With rev-vdW-DF2, we obtain for PbSiP2 (R3m) a theoretical density of 4.698 g/cm³, an avg. NN distance r_NN of 2.356 Å, a lattice constant a of 3.760 Å, a lattice constant c of 25.74 Å and an average distance from the P site to the atoms in its nearest-neighbour shell of 2.325 Å.
With PBEsol, we obtain for spinel LiTi2O4 (Fd-3m) (+1.5% biaxial strain in the (001) plane) a theoretical density of 3.737 g/cm³, an avg. NN distance r_NN of 1.991 Å, a shortest center-to-vertex distance in the Li coordination polyhedron of 2.005 Å, a distance from lithium to the furthest atom in its first coordination sphere of 2.005 Å and a relative change in the (001) interplanar spacing of -1.519 %.